DFT results

At the GFN1-xTB (tight binding) level, MoSSe (P63mc, no. 186) ((0001) in-plane biaxial strain of +1.6%) (remark: doubtful: it relaxed to a cell whose proportions differ from the given one's by over 8%) shows a lowest optical phonon frequency at Γ (imaginary shown as negative) of 15.54 cm-1.
At the SevenNet-l3i5 (machine-learned potential) level, Zr3Co3GeSi2 (P-6, no. 174) shows a lowest optical phonon frequency at Γ (imaginary shown as negative) of 96.25 cm-1.
At the MACE-MPA-0 (machine-learned potential) level, TiTaWAl9 (Fmm2, no. 42) shows a lowest optical phonon frequency at Γ (imaginary shown as negative) of 81.48 cm-1.
According to GGA-PBE, cubic perovskite KNbO3 ((001) in-plane biaxial strain of +3%) has a lowest optical phonon frequency at Γ (imaginary shown as negative) of -356.1 cm-1.
At the bond-order (force field) level, wurtzite GaAs (P63mc) (-2.25% uniaxial strain along [11-20]) shows a lowest optical phonon frequency at Γ (imaginary shown as negative) of 92.24 cm-1.
At the r²SCAN level, In2AlSb3 (P3m1) shows a lowest optical phonon frequency at Γ (imaginary shown as negative) of 24.89 cm-1.
According to vdW-DF-cx, In2AsSb (P-4m2, no. 115) (keeping the In2PSb lattice) has a lowest optical phonon frequency at Γ (imaginary shown as negative) of 28.34 cm-1.
At the GGA-PBEsol level, wurtzite BeO (P63mc, no. 186) (-1.5% uniaxial deformation along [0001]) shows a lowest optical phonon frequency at Γ (imaginary shown as negative) of 327.8 cm-1 and an average ε_∞ of 3.120. In experiments on unstrained BeO (wurtzite, P63mc), the electronic permittivity is 2.95.